crystal & space group & system & functional & WF [eV] \\
\hline
Sc2MnRh3 & Cmmm & (100) surface, 4.4 Å film & r²SCAN+rVV10 & 4.16 \\
Zr2TiAu & P4/mmm & (110) surface, 4.4 Å film & r²SCAN+SOC & 3.88 \\